| Formula | Space group | System | Functional | Remark | Result |
|---|---|---|---|---|---|
| second TS along the Si-N cleavage path for the reaction of HF with the silicon nitride model cluster Si(NHSiH3)(OH)2-NHSiH3 (solvent: water) | - | 3 further explicit waters, etchant at 1 mol/L, associative path; at this point: Si-N breaks | ωB97M-V/SMD//B3LYP-D4 | - | Wiberg index of the scissile Si–N bond to the leaving group 0.13; q_IAO(central Si) 1.91 e; intrinsic atomic orbital (IAO) charge of the departing nitrogen -0.99 e |
| isolated neutral Li–Nb atom pair | - | lowest electronic state found, relative to the separate atoms | scalar-relativistic LDA | not checked against measurements | V(r = 0.8 Å) 65.22 eV; V(r = 0.9 Å) 41.20 eV; V(r = 1 Å) 25.87 eV; V(r = 1.1 Å) 16.13 eV; V(r = 1.2 Å) 10.05 eV; V(r = 1.3 Å) 6.338 eV |
| the reaction SiHCH3* → CH3* + SiH* on Si-terminated MnP-type RhSi(011) (axes b < a < c) | - | - | harmonic transition-state theory on optB88-vdW//rev-vdW-DF2 | the same calculation in rev-vdW-DF2 missed its lab check on barriers | log10 of the forward rate constant in s⁻¹ at 200 °C 2.8; log10 of the forward rate constant in s⁻¹ at 300 °C 4.5; log10 of the forward rate constant in s⁻¹ at 400 °C 5.7; common logarithm of the rate constant of the back reaction in s⁻¹ per site, at 300 °C and unit coverages 4.5 |
| isolated neutral B–Cu atom pair | - | lowest electronic state found, relative to the separate atoms | scalar-relativistic Hartree-Fock | not checked against measurements | V(r = 0.8 Å) 53.72 eV; V(r = 0.9 Å) 32.50 eV; V(r = 1 Å) 20.42 eV; V(r = 1.1 Å) 13.10 eV; V(r = 1.2 Å) 8.425 eV; V(r = 1.3 Å) 5.329 eV |
| zinc-blende indium phosphide | F-43m, cubic | C substituting for P (CP), with the pure elements as reservoirs | r2SCAN+rVV10 with HSE06 band edges | not checked against measurements | defect formation enthalpy with the Fermi energy at midgap 3.12 eV; most stable charge state with the Fermi level at midgap -1 e |
| an isolated pair of neutral Sc and Ba atoms | - | lowest electronic state found, head-on collision, by centre-of-mass energy | scalar-relativistic r2SCAN | not checked against measurements | apsis of the collision at 1000 eV 0.612 Å; apsis of the collision at 3000 eV 0.4277 Å |
| Rh2Ga9 | Pc, monoclinic | r2SCAN structure, axes b < a < c | LAK + Boltzmann transport with a constant relaxation time | the same calculation in r2SCAN missed its lab check on Hall coefficients for a constant mean free path | ordinary Hall coefficient R0 in the weak-field limit at 295 K, averaged over directions (negative for electron-like carriers) -1.93 ×10⁻¹⁰ m³/C |
| AlMe3 adsorbed on bare cubic TaN(100), distorted | - | coverage 0.65 per nm², intact | vdW-DF2 | the thin slab distorts; the surface is metastable, as it has a lower form | min. d(Al–N), adsorbate Al to surface N 1.95 Å |
| hexagonal lanthanum oxide | - | O self-interstitial neighboring a H interstitial (O(i)–H(i)), in its lowest form at each charge | DD-r2SCAN | the same atoms are lower as another defect; the pair may not be bound; not checked against measurements | charge-state +2 relaxation volume, Fermi level pinned to the valence band edge 22.9 Å³; relaxation volume for q = +2, EF at the CBM 23.9 Å³ |
| gas-phase DEA pathway from SnH(OH)2 to the fragment anion OH⁻ and its neutral counterpart SnH(OH) | - | - | CCSD(T)//ωB97X-D3(BJ) | not checked against measurements | thermodynamic threshold energy at 0 K 0.59 eV |
| 2L BN (parallel, Ab/Bc) | - | at +1% biaxial strain, sites lettered from the bottom, anions in capitals | HSE06-D3(BJ) on r2SCAN+rVV10 geometries | not checked against measurements | electrostatic potential of the top vacuum region relative to the bottom one 114.9 mV |
| gaseous H2O2 | - | name: hydrogen peroxide | ωB97X-D3(BJ) | - | Hirshfeld charge per OH group 0 e |
| bare W(110) surface | - | reaction HfCp2Cl2 → Hf(C5H5)2Cl* + Cl* (HfCp2Cl2 = dichlorobis(cyclopentadienyl)hafnium) at a full inhibitor layer of bis(dimethylamino)dimethylsilane (bound by SiMe2(NMe2)2 → SiC4H12N* + C2H6N*; 1.3 per nm²), 1.48 nm² cell | optB88-vdW//r2SCAN+rVV10 | not checked against measurements; a product has no bond to the surface, and might desorb; the inhibitors move aside, over an unknown barrier | reaction energy before product desorption, relative to the separated reactants 0.46 eV |
| gaseous OsO | - | name: osmium monoxide | r2SCAN-D4//ωB97X-D3(BJ) | a ground state's spin is unsure; lacks the spin-orbit correction | vertical IP 9.16 eV |
| biaxially strained (−1.5%) clean Si(001)-(2×1) | - | reaction SiH2Cl2(g) → SiHCl2* + H* (dissociative adsorption) at the two atoms of one dimer (bare Si and bare Si), 2.29 nm² cell | transition-state theory on HSE06-D3(BJ)//r2SCAN+rVV10 | r2SCAN+rVV10 missed its lab check on barriers | log10 of the reaction rate per free site in s⁻¹ from the gas at 1 Torr and 400 °C 3.5; log10 of the reaction rate per free site in s⁻¹ from the gas at 1 Torr and 600 °C 3.0; log10 of the reaction rate per free site in s⁻¹ from the gas at 1 Torr and 800 °C 2.8; log10 of the reaction rate per free site in s⁻¹ from the gas at 1 Torr and 1000 °C 2.6; log10[k(400 °C)/s⁻¹], starting from the adsorbed state 9.8; log10[k(600 °C)/s⁻¹], starting from the adsorbed state 10.3 |
| beta-gallium oxide | C2/m, monoclinic | vacant Ga site neighboring Al substituting for Ga (VGa–AlGa), charge -1, spin 1, on the Ga site with 4 O at a mean 1.84 Å and the Ga site with 4 O at a mean 1.84 Å, about C2h symmetry, nucleus: Ga with 4 O at 1.82 to 1.86 Å, 4.28 Å from the atom with the most spin, mean of 2 alike | HSE06 hybrid DFT | - | ⁶⁹Ga quadrupole coupling constant 15.8 MHz; quadrupolar asymmetry parameter ηQ 0.77; N↑ − N↓ in the atom's Voronoi cell 0.000 electrons |
| C | Fd-3m | in uniaxial strain normal to (111), lateral lattice held | r2SCAN meta-GGA | - | true axial stress σt under 1.2% tensile strain 14.2 GPa; true axial stress σt under 3% tensile strain 33.4 GPa; true axial stress σt under 6% tensile strain 59.2 GPa; true axial stress σt under 9% tensile strain 77.2 GPa; true axial stress σt under 12% tensile strain 86.4 GPa; true axial stress σt under 12.8% tensile strain 86.5 GPa |
| perovskite modification of SrTiO3 | - | (001) film at -1% biaxial strain, space group I4cm, pseudocubic axes a ≤ b | r2SCAN+rVV10 | not checked against measurements; functionals disagree on how polar it is; omits the quantum motion that keeps real SrTiO3 non-polar | mean polar displacement Δ_Ti along a 0.000 Å; b component of the average Ti polar displacement 0.000 Å; average polar displacement of Ti along c 0.074 Å |
| aqueous cleavage of the B-O bond of [B(OH)2F-OSiH3]⁻ (a cluster model of borosilicate glass) by acid hydrolysis with H3O⁺ | - | 3 further explicit waters, etchant at 1 mol/L, dissociative path | PBE0-D3(BJ)/SMD//B3LYP-D4 | this method missed its lab check | Gibbs free energy of association of the separated reactants into the reactant complex at 25 °C -14.2 kJ/mol; Gibbs energy of the first transition state relative to the separated reactants (B-O breaks, 25 °C) 21.4 kJ/mol; relative Gibbs free energy of the intermediate at 25 °C (bond broken and not replaced, separated reactants = 0) -5.4 kJ/mol; Gibbs free energy of TS2 (B–O bond formation) relative to the separated reactants at 25 °C 20.0 kJ/mol; ΔGPC relative to isolated reactants (T = 25 °C) -1.8 kJ/mol |
| w-Al0.67Sc0.33N with Zn at 18.8% of the metal sites and charge-balancing vacancies at 6.25% of the N sites | - | stress-free, one quasi-random Al23Sc16Zn9N45 cell, uniform polarization reversal through the layered hexagonal structure | DFT-LDA | - | half the switched polarization along c 77.8 μC/cm² |
| the gas-phase dissociative electron attachment e⁻ + TiCp(OMe)3 → TiCp(OMe)2⁻ + OCH3 | - | - | PBE0-D3(BJ)//ωB97X-D3(BJ) | not checked against measurements; a ground state's spin is unsure | thermodynamic threshold energy at 0 K 3.52 eV |
| V_O with added H near the a-Al2O3/a-InGa3Zn2O8 interface | - | 1.2 Å into the amorphous Al2O3 from interface 1 | TASK | one site in one model; one charge is only metastable; the same calculation in HSE06 missed its lab check | thermodynamic transition level ε(+1/0) relative to the valence band maximum of amorphous InGa3Zn2O8 4.15 eV; thermodynamic transition level ε(+1/-1) relative to the valence band maximum of amorphous InGa3Zn2O8 3.50 eV; thermodynamic transition level ε(0/-1) relative to the valence band maximum of amorphous InGa3Zn2O8 2.84 eV |
| the reaction SiH3Cl* → SiH3* + Cl* on Si-terminated NiSi2(111) precovered with 3.3 (EtCp) per nm² | - | 1.54 nm² cell | rev-vdW-DF2 | this method missed its lab check on clean surfaces' barriers; the layer has a lower arrangement that the search missed; the barrier may be too high, as the path starts above the reactants' lowest state; the surface itself rearranges; the search may have missed a lower arrangement of the layer | intrinsic activation energy of the surface step, from the adsorbed reactant 1.48 eV; ETS relative to the gas-phase reactant 1.15 eV |
| substitutional Ni at a top-layer Al site of the Al/Rh-terminated RhAl(110) surface | - | - | rev-vdW-DF2 | this method missed its lab check on pure metals | E_sub (Ni replacing Al, vs. solid Al and FM solid Ni) 2.34 eV; energy of the impurity at this site relative to the same kind of site 4.3 Å deep (negative means more stable here) 0.16 eV |
| interstitial H in amorphous In-Ga oxide (In:Ga = 3:1) | - | charge +1, as a hydroxyl whose O is bonded to In at 2.11 Å, In at 2.13 Å, In at 2.44 Å, with the next O 2.13 Å from H | r2SCAN meta-GGA | a learned potential made the glass; this method's wavenumbers just missed their lab check | harmonic vibrational frequency of the O-H stretch 3519 cm^-1; length of the O–H bond 0.979 Å; Bader charge on H 0.62 e |
| F on O's site in amorphous In-Zn oxide (In:Zn = 2:1) | - | at an O site originally bonded to In at 2.05 Å, In at 2.10 Å, In at 2.20 Å, In at 2.34 Å, Fermi level at the conduction band minimum, against ½F2 and ½O2 | HISS | a learned potential made the glass; not checked against measurements; one site in one model | defect formation energy E^f[X^q] for q = +1 -1.87 eV |
| otherwise H-passivated Si(110) surface | - | reaction GeCl2(g) → GeCl2* (addition to dangling bonds; the Ge atom bridges the two sites) at two bonded surface atoms (bare Ge and bare Ge), 1.25 nm² cell | transition-state theory on HSE06-D3(BJ)//r2SCAN+rVV10 with a CCSD(T) cluster correction | r2SCAN+rVV10 missed its lab check on barriers; a barrierless path may exist | log10[k(1000 °C)/s⁻¹], starting from the adsorbed state 11.6 |
| α-cristobalite SiO2(101) surface with 4.9 single silanol groups per nm² | - | surface O atom (bonded to Si, and to Hf of the adsorbate; 0.1 Å above the adsorbate-free surface's top heavy atom) beside the adsorbed product of the step O-Hf(MeCp)2(OMe)* + H2O → O-Hf(MeCp)(OH)(OMe)* + MeCpH (earlier: Hf(MeCp)2Me(OMe) binds at O-H and loses Me as CH4), coverage 0.61 per nm² | r2SCAN ΔSCF on r2SCAN+rVV10 geometries | its lab check passed, but had no case like this; the product may have lower forms | O 1s XPS binding energy referred to the vacuum level of the surface before adsorption and calibrated to a single measured peak 536.82 eV; O 1s chemical shift referenced to the substrate's own O 1s line -1.15 eV; O 1s CLS in the initial-state approximation, relative to the substrate peak -0.56 eV; final-state contribution to the O 1s core-level shift relative to the substrate peak -0.59 eV |
| YNi4B | P6/mmm, hexagonal | r2SCAN structure | HSE06 + Boltzmann transport with a constant mean free path | the same calculation in r2SCAN missed its lab check; a component's sign depends on the scattering that is assumed; so anisotropic that a polycrystal's value can lie far from the mean | low-field ordinary Hall constant at 295 K for a field applied along the a direction (positive if hole-like) 1.98 ×10⁻¹⁰ m³/C; weak-field ordinary Hall constant at 295 K for a c-axis field (positive if hole-like) 1.38 ×10⁻¹⁰ m³/C; ordinary Hall coefficient R0 in the weak-field limit at 295 K, averaged over directions (negative for electron-like carriers) 1.78 ×10⁻¹⁰ m³/C |
| α-Al2O3 | R-3c | N on O's site, charge +2, spin 1/2, about C1 symmetry, nucleus: Al with 5 O at 1.85 to 1.99 Å and 1 N at 1.96 Å, 1.96 Å from the atom with the most spin | DD-PBE0 on HSE06 geometries | the isotropic part lacks core polarization | isotropic hyperfine parameter a for ²⁷Al -20.9 MHz; axial part b of the aluminum-27 hyperfine interaction (A∥ = A_iso + 2b) 0.52 MHz |
| polar Pca2₁ phase of ZrO2 with 12.5 cat.% Sc and compensating vacancies on 3.12% of O sites | - | stress-free, one quasi-random Zr28Sc4O62 cell, lowest unconstrained path found for polarization reversal in 32 formula units | r2SCAN+rVV10 | the polar phase is strongly distorted | saddle-point volume per cation site 33.64 Å³; calculated band gap Eg (at the transition state) 4.21 eV |
| CH3N(CH3)NH adsorbed on Hf/N-terminated HfN(100) | - | - | RPBE//rev-vdW-DF2 | the same calculation in rev-vdW-DF2 missed its lab check; the program warned about an electronic state | ΔE_form with CH4, NH3 and H2 gases as the energy reference 2.97 eV |